First-principles data

According to DD-PBE0 on HSE06 geometries, a vacancy of Ge in diamond-cubic Ge (Fd-3m) (at the measured lattice, charge -1, spin 1/2, about Cs symmetry, nucleus: Ge with 3 Ge at 2.51 to 2.53 Å, 3.35 Å from the atom with the most spin) (remark: probably depends on the cell's size; sensitive to the k-mesh; rough, as it's sensitive to the k-mesh; the isotropic part lacks core polarization) has an a_iso(⁷³Ge) of -9.43 MHz and an anisotropic ⁷³Ge hyperfine coupling constant b (A∥ = a + 2b) of 0.13 MHz.

At the r2SCAN on HSE06 geometries level, C on Si's site next to a vacancy of Si in zinc-blende SiGe (F-43m) (an ordered alloy, charge -1, spin 1/2, about Cs symmetry, nucleus: Ge with 3 Si at 2.42 to 2.45 Å, 3.38 Å from the atom with the most spin) (remark: the ground state is unsure; may be spin-contaminated; rough, as it's sensitive to the k-mesh; the isotropic part lacks core polarization) shows an a_iso(⁷³Ge) of -104 MHz and an anisotropic ⁷³Ge hyperfine coupling constant b (A∥ = a + 2b) of -3.24 MHz.

According to r2SCAN on HSE06 geometries, the point defect Va_Ge in rutile GeO2 (charge -1, spin 1/2, about Cs symmetry, nucleus: Ge with 6 O at 1.85 to 1.93 Å, 2.7 Å from the atom with the most spin) (remark: the state is in doubt; the isotropic part lacks core polarization) has an a_iso(⁷³Ge) of 6.77 MHz and an anisotropic ⁷³Ge hyperfine coupling constant b (A∥ = a + 2b) of 0.13 MHz.